First-principles data

r2SCAN molecular dynamics gives one impact of a neutral 8 eV He atom on bare (100) face of W (incident along the normal, on a line that passes 0.55 Å from W at the top and 1.49 Å from W 1.5 Å below the top, slab at 0 K) (remark: the error in the total energy is over a tenth of the energy lost; one trajectory, not a mean) an end-of-run kinetic energy of the non-escaping atoms at t = 100 fs of 0.12 eV, a rise in the system's potential energy when the run ends at 100 fs of 0.35 eV and an energy extracted by the damping forces emulating the rest of the solid over the whole 100 fs run of 0.01 eV.

r2SCAN molecular dynamics predicts that one impact of a neutral 56 eV Ar atom on C(0001) (graphite) (incident along the normal, aimed at a point 0.1 Å from the highest C atom, on a line that passes 0.10 Å from C at the top and 1.36 Å from C at the top, slab at 0 K) (remark: the total energy wasn't well conserved; the whole top sheet rose, which only so small a cell allows; one trajectory, not a mean) has an end-of-run kinetic energy of the non-escaping atoms at t = 416 fs of 15.53 eV, a rise in the system's potential energy when the run ends at 416 fs of 15.79 eV and an energy extracted by the damping forces emulating the rest of the solid over the whole 416 fs run of 19.99 eV.

r2SCAN molecular dynamics predicts that one impact of a neutral 35 eV Ar atom on F-Si(100)(2×1) with one Si-F bond on each dimer atom (incident along the normal, on a line that passes 1.31 Å from Si 2.5 Å below the top and 0.63 Å from Si 3.9 Å below the top, slab at 0 K) (remark: one trajectory, not a mean) has an end-of-run kinetic energy of the non-escaping atoms at t = 571 fs of 5.63 eV, a rise in the system's potential energy when the run ends at 571 fs of 11.15 eV and an energy extracted by the damping forces emulating the rest of the solid over the whole 571 fs run of 18.39 eV.

r2SCAN molecular dynamics predicts that one impact of a neutral 25 eV Ne atom on clean (-111) surface of monoclinic HfO2 (incident along the normal, aimed at a point 0.1 Å from the highest Hf atom, on a line that passes 1.69 Å from O at the top and 0.10 Å from Hf 0.9 Å below the top, slab at 0 K) (remark: one trajectory, not a mean) has an end-of-run kinetic energy of the non-escaping atoms at t = 137 fs of 2.89 eV, a rise in the system's potential energy when the run ends at 137 fs of 5.97 eV and an energy extracted by the damping forces emulating the rest of the solid over the whole 137 fs run of 0.20 eV.